[optB88-vdW//rev-vdW-DF2] IrCl3 adsorbed on Si-terminated IrSi(011) (axes b < a < c) (remark: the same calculation in rev-vdW-DF2 missed its lab check; a bond is so stretched that an adsorbate may be little more than its pieces; some starts fell apart, so it may be short-lived): adsorption energy E_ads (negative = bound) = -4.71 eV, formation energy E_f with respect to solid iridium and gaseous HCl and H₂ = -1.65 eV
[rev-vdW-DF2] HBr adsorbed on Mo/N-terminated β-Mo2N(001) (remark: this method missed its lab check; some starts fell apart, so it may be short-lived): adsorption energy E_ads (negative = bound) = -0.55 eV
[rev-vdW-DF2//r2SCAN+rVV10] AlMe2(OiPr) adsorbed on amorphous Al2O3 with 7.2 OH per nm², 0.90 intact molecules per nm² (remark: not checked against measurements; one small patch, and a learned potential made the glass; counts from the monomer, though the vapour can be largely dimers; the surface is metastable, as it has a lower form; a bond of the surface opens): adsorption energy (negative if bound) = -2.24 eV
[rev-vdW-DF2//r2SCAN+rVV10] hexafluorobutadiene adsorbed on β-Si3N4(0001) with 6.0 NH2 and 6.0 NH per nm², 0.67 intact molecules per nm² (remark: not checked against measurements): adsorption energy (negative if bound) = -0.33 eV
[HSE06-D3//r2SCAN+rVV10] MoO₂Cl₂ on the bare GaN(101̄0) surface, 1.01 intact molecules per nm² (remark: not checked against measurements; partly dissociated, with a bond stretched by over 18%; at best metastable, as a reacted form is lower in r2SCAN+rVV10): adsorption energy (negative if bound) = -3.33 eV
[ωB97M-V//r2SCAN+rVV10] HfBr₄ on C(100)-(2×1):H with one H per dimer carbon, 0.99 intact molecules per nm² (remark: not checked against measurements): adsorption energy (negative if bound) = -0.54 eV
[rev-vdW-DF2] MoO2(acac)2 adsorbed on Mo(110) precovered with 3.4 C2H5 per nm², 1.75 nm² cell, acac: acetylacetonate (remark: this method missed its lab check on clean surfaces): adsorption energy E_ads (negative = bound) = -5.04 eV
[vdW-DF2] TiCl₄ on Ru(0001) precovered with 0.25 ML O in hcp sites, (2×2) cell, 0.99 intact molecules per nm² (remark: not checked against measurements; partly dissociated, with a bond stretched by over 18%; at best metastable, as a reacted form is lower in r2SCAN+rVV10; a bond of the surface opens): adsorption energy (negative if bound) = -1.59 eV